Simulation summary

We ran GGA-PBEsol on hexagonal TiCrGe in P-62m, no. 189 and found that its volume is 14.0 Å3/atom.